DFT results

ωB97X-D3(BJ) gives gaseous Mo(MeCp)(NO)⁺ (doublet, cation of: (methylcyclopentadienyl)(nitrosyl)molybdenum) a net atomic charge of molybdenum in the Hirshfeld scheme of 0.74 e, a MeCp Hirshfeld charge of 0.35 e, a Hirshfeld charge on the nitrosyl ligand of -0.09 e, a Hirshfeld spin density on Mo of 1.60, an integrated Hirshfeld spin density on the methylcyclopentadienyl ligand of 0.12 and a Hirshfeld spin population on the nitrosyl ligand of -0.72.